Computed values

compound	method	result
Fm-3m NbN(100) on Pm-3m RbAu(110)	r2SCAN+rVV10	minimum atom–atom distance between film and substrate 2.88 angstrom; interfacial dipole energy 0.556 eV
Fm-3m BaTe(100) on P41212 SiO2(001), fit 2	r2SCAN+rVV10	minimum atom–atom distance between film and substrate 2.27 angstrom
NaI (110) grown on BiAlO3 (11-20)	r2SCAN+rVV10	minimum atom–atom distance between film and substrate 2.27 angstrom
NbRu (101) grown on AlInP2 (100) [zincblende (110)]	r2SCAN+rVV10	minimum atom–atom distance between film and substrate 2.38 angstrom; interfacial dipole energy -0.359 eV
K (100) grown on Ba2HfS4 (001)	r2SCAN+rVV10	minimum atom–atom distance between film and substrate 3.00 angstrom; interfacial dipole energy -0.600 eV
AlGa3N4 (010) [wurtzite (11-20)] grown on Ca2Ta2O7 (100)	r2SCAN+rVV10	minimum atom–atom distance between film and substrate 1.82 angstrom; interfacial dipole energy -0.666 eV
HfN (100) grown on BaS3 (001)	r2SCAN+rVV10	minimum atom–atom distance between film and substrate 2.50 angstrom; interfacial dipole energy -2.08 eV
Fd-3m NdPt2(100) on I-4 ZnGa2Se4(100)	r2SCAN+rVV10	minimum atom–atom distance between film and substrate 2.49 angstrom; interfacial dipole energy -2.60 eV
Pmmn Ag3Sn(100) on Pmc21 AlInN2(100) [wurtzite (11-20)]	r2SCAN+rVV10	minimum atom–atom distance between film and substrate 2.18 angstrom; interfacial dipole energy 0.507 eV
Cmcm YGe(010) on Imma Zn2SnO4(010) [spinel (110)]	r2SCAN+rVV10	minimum atom–atom distance between film and substrate 2.08 angstrom; interfacial dipole energy -1.51 eV
Pmmn Cu3Al(021) on P63/mmc SrIn2P2(0001)	r2SCAN+rVV10	minimum atom–atom distance between film and substrate 2.56 angstrom; interfacial dipole energy 0.279 eV
Sb2Te (0001) grown on TeO2 (101)	r2SCAN+rVV10	minimum atom–atom distance between film and substrate 3.23 angstrom; interfacial dipole energy -0.0691 eV
NiGe (101) grown on TeO2 (110)	r2SCAN+rVV10	minimum atom–atom distance between film and substrate 1.83 angstrom; interfacial dipole energy 0.220 eV
Pm-3m SrTl(110) on P-4m2 InGaP2(100) [zincblende (110)], fit 3	r2SCAN+rVV10	minimum atom–atom distance between film and substrate 2.92 angstrom; interfacial dipole energy -1.50 eV
Cr (110) grown on LaYO3 (100)	r2SCAN+rVV10	minimum atom–atom distance between film and substrate 2.06 angstrom; interfacial dipole energy 2.71 eV
Pt (110) grown on MgTa2O6 (101)	r2SCAN+rVV10	minimum atom–atom distance between film and substrate 1.99 angstrom; interfacial dipole energy 0.0970 eV